DFT results

HSE06 (VASP, unrelaxed) predicts that Si-site Al at the junction of amorphous Ti0.50(Si,Ge)0.50 with Si0.5Ge0.5 (sample no. 3, layer 4, site no. 1, local environment: 1 Ge, 3 Si) has an E_seg (bulk → site) of -0.146 eV and an electron injection barrier shift of 0.779 eV.

HSE06 with spin–orbit coupling predicts that sample 3 of the Ga-doped a-Pt0.50Si0.50/Si contact (dopant on Si site 10 of the film, coordination shell of 5 Pt) has an E_seg (bulk → site) of -1.37 eV and an electron injection barrier shift of 0.00265 eV.

OrbMol (a learned potential, on PBE0 structures) gives the reaction in which SiCl(OH) inserts into the bond between H3Si and GeH3 a barrier to insertion of 96.85 kJ mol⁻¹, a reaction energy E_rxn of -104.43 kJ mol⁻¹ and a singlet-triplet energy difference of the attacking reactant of 275.18 kJ mol⁻¹.

r2SCAN meta-GGA predicts that In for Si in plane 2 (site 1, with 1 Ge and 3 Si as neighbours) at a contact of amorphous Ti0.33(Si,Ge)0.67 on Si0.5Ge0.5, sample 4 has a dopant-induced volume change ΔV of 8.11 Å3, an energy remaining after the dopant is removed of 0.00065 eV and a size of the volume change retained after the dopant is taken out of 0.16 Å3.

PET-MAD (a learned potential) gives gallium moving along the O-Y-O linkage formed by yttrium substitution for Si⁴⁺ in model C of the interface between Si(110) and SiO2, strained by +4.0% (around site 2, Si-O-Si angles of 123° and 140°) a reaction energy of the hop of 0.139 eV and a hopping barrier of 0.194 eV.

MP2 (PySCF) predicts that the reaction in which Ga(OH) inserts into the bond between H3Si and SnH3 has a barrier to insertion of 127.54 kJ mol⁻¹ and a reaction energy E_rxn of -36.42 kJ mol⁻¹.

PET-MAD (a learned potential) predicts that the Ir Σ13(320) GB with the atom at its compressed site removed has an E_seg per defect of -0.595 eV, an E_GB of 2.34 J/m^2 and a grain-boundary free volume of 0.510 Å.

OrbMol (a learned potential, on PBE0 structures) gives the reaction in which N(NH2) inserts into the bond between H3Si and SiH3 a barrier to insertion of 11.94 kJ mol⁻¹, a reaction energy E_rxn of -289.89 kJ mol⁻¹ and a singlet-triplet energy difference of the attacking reactant of 66.27 kJ mol⁻¹.

PET-MAD (a learned potential) predicts that the C hop NH (O site) → Si⁴⁺ → O at SiO2/Si(110) (model A, around site 14, Si-O-Si = 131° and 157°, ε = -2.0%) has a defect formation energy E_form, taking the atom in crystalline silicon as the reference of 3.04 eV and a reaction energy of the hop of 1.92 eV.

PET-MAD (a learned potential) gives Si hopping along Si¹⁺-O-Si³⁺ at a Si(110)/SiO2 interface, model D (across 25: Si-O-Si 152°) a defect formation energy E_form, taking the atom in crystalline silicon as the reference of 2.71 eV and a hopping barrier of 1.29 eV.

r²SCAN (VASP, relaxed, spin orbit: False) predicts that sample 1 of the contact of amorphous Ti0.50Si0.50 on silicon with Si replaced by In at plane 4, site 4 (4 Si neighbours) has an E_seg (bulk → site) of -0.684 eV, an electron injection barrier shift of 0.528 eV and a dopant-induced volume change ΔV of 6.46 Å3.

PET-MAD (a learned potential) predicts that a Σ5(310) GB in W with interstitial Cl at site 3 has an E_seg per defect of -3.10 eV, an E_GB of -0.975 J/m^2 and a grain-boundary free volume of 1.43 Å.

PET-MAD (a learned potential) gives a Σ13(510) boundary in molybdenum with carbon atoms occupying interstices 1 and 3 an E_seg per defect of -1.40 eV, an E_GB of -0.0896 J/m^2 and a grain-boundary free volume of 0.426 Å.

PET-MAD (a learned potential) predicts that a 2-fold supercell of the Σ3(111) copper grain boundary with carbon in interstice 3 and the host atoms at the spacious site and the tight site removed has an E_seg per defect of -0.699 eV, an E_GB of 0.431 J/m^2 and a grain-boundary free volume of 0.637 Å.

LDA (VASP, on a learned potential's structure, mesh ang: 48) gives the Cu Σ11(113) boundary containing one tight-site vacancy per 2-fold cell an E_seg per defect of -0.0054 eV and an E_GB of 1.40 J/m^2.

PET-MAD (a learned potential) predicts that across-type hop 12 of one Si atom along Si²⁺–O–Ge at the +4.0%-strained Si(110)–SiO2 boundary (model D, 134° Si–O–Si bridge with its Si³⁺ replaced by Ge) has a defect formation energy E_form, taking the atom in crystalline silicon as the reference of 2.73 eV and a reaction energy of the hop of -0.433 eV.

PET-MAD (a learned potential) gives a Σ9(114) grain boundary in W with Si in hole 1 and C in hole 3, in a 2-fold cell an E_seg per defect of -1.40 eV and a grain-boundary free volume of 0.664 Å.

r²SCAN (VASP, relaxed) gives Se for Si in the film (site 6, with 4 Ti and 2 Si as neighbours) at a contact of amorphous Ti0.50Si0.50 on Si, wide sample 5 an E_seg (bulk → site) of -1.92 eV, an electron injection barrier shift of 0.131 eV and a dopant-induced volume change ΔV of 0.787 Å3.

the mean of r²SCAN and BEEF-vdW gives O on Ag(111) under +3% strain an O adatom adsorption energy (1/4 ML) of -0.504 eV, an O adsorption energy (θ = 1/4 → 1/2 ML) of 0.459 eV, an oxygen adsorption energy for the coverage step from 1/2 to 1 ML of 1.46 eV, a ΔΦ at 1/4 ML of 1.1 eV, an out-of-plane O vibration frequency at 1/4 monolayer of 327 cm⁻¹ and an energy change on swapping the surface and subsurface layers under oxygen of 0.00 eV per atom.

r²SCAN (our DFT code, on a learned potential's structure, coarse mesh) gives a Σ3(112) grain boundary in Cu with S for its tight atom, in a 2-fold cell an E_seg per defect of -0.635 eV.

r²SCAN (VASP, relaxed) gives In for Si in plane 4 (site 1, with 4 Si as neighbours) at a contact of amorphous Pt0.50Si0.50 on Si, sample 1 an E_seg (bulk → site) of -0.00917 eV, an electron injection barrier shift of 0.254 eV and a dopant-induced volume change ΔV of 6.93 Å3.

PET-MAD (a learned potential) gives adsorbed oxygen on a single-layer Pt skin on Pd(111) (slab strained by +5%) an O adatom adsorption energy (1/4 ML) of -2.42 eV, an O adsorption energy (θ = 1/4 → 1/2 ML) of -1.83 eV, an oxygen adsorption energy for the coverage step from 1/2 to 1 ML of -0.801 eV and an out-of-plane O vibration frequency at 1/4 monolayer of 380 cm⁻¹.

r2SCAN meta-GGA gives B for Si in plane 1 (site 1, with 2 Ge and 2 Si as neighbours) at a contact of amorphous Ti0.50(Si,Ge)0.50 on Si0.5Ge0.5, sample 13 a dopant-induced volume change ΔV of -11.2 Å3, an energy remaining after the dopant is removed of 0.00011 eV and a size of the volume change retained after the dopant is taken out of 0.26 Å3.

kinetic Monte Carlo on r²SCAN (VASP) gives the O/Zr(0001) system after a total O2 exposure of 1 L at T = 400 K an O* coverage of 0.033 ML.

the mean of r²SCAN and BEEF-vdW gives O on Co(0001) under -4.5% strain an O adatom adsorption energy (1/4 ML) of -2.33 eV, an O adsorption energy (θ = 1/4 → 1/2 ML) of -1.28 eV, an oxygen adsorption energy for the coverage step from 1/2 to 1 ML of -0.174 eV, a ΔΦ at 1/4 ML of 0.90 eV, an out-of-plane O vibration frequency at 1/4 monolayer of 537 cm⁻¹ and an energy change on swapping the surface and subsurface layers under oxygen of 0.00 eV per atom.

MP2 (Psi4) gives the reaction in which SiBr2 inserts into the bond between H3Ge and NH2 an E(separated reactants) − E(complex) of 108.12 kJ mol⁻¹, a barrier to insertion of -24.05 kJ mol⁻¹ and a reaction energy E_rxn of -233.20 kJ mol⁻¹.

kinetic Monte Carlo on r²SCAN (VASP) predicts that oxygen on Ru_ML/Pt(111) exposed to 25 L O2 at 450 K has an O* coverage of 0.42 ML.

r²SCAN (CP2K, relaxed, test path: True) gives P diffusion along the Si⁰–Si³⁺–NH pathway (NH in place of O) at the Si(110)/SiO2 interface (model A, entry 43, Si–Si bond length 2.37 Å, Si–O–Si bond angle 145°) under +1.5% strain a reaction energy of the hop of 1.09 eV and a hopping barrier of 2.78 eV.

PET-MAD (a learned potential) predicts that a Σ5(210) rhodium grain boundary with sulfur segregated to interstitial position 1 and the host atom at the compressed site removed has an E_seg per defect of -1.97 eV and a grain-boundary free volume of 0.829 Å.

PET-MAD (a learned potential, unrelaxed) gives antimony replacing germanium at site 3 (surrounded by 2 Ti and 3 Ge) in atomic plane 1 of sample 1 of an amorphous Ti0.50Ge0.50 contact on germanium an E_seg (bulk → site) of -0.742 eV.

PET-MAD (a learned potential) gives the -3%-strained Ir/Os/W(110) surface (one Ir layer) with adsorbed oxygen an O adatom adsorption energy (1/4 ML) of -3.38 eV, an O adsorption energy (θ = 1/4 → 1/2 ML) of -2.33 eV, an oxygen adsorption energy for the coverage step from 1/2 to 1 ML of -1.20 eV and an out-of-plane O vibration frequency at 1/4 monolayer of 522 cm⁻¹.

r2SCAN meta-GGA predicts that arsenic replacing silicon at site 3 (surrounded by 4 Ti and 2 Si) in atomic plane 1 of sample 14 of an amorphous Ti0.50Si0.50 contact on silicon has a dopant-induced volume change ΔV of 2.43 Å3, an energy remaining after the dopant is removed of 0.00029 eV and a size of the volume change retained after the dopant is taken out of 0.045 Å3.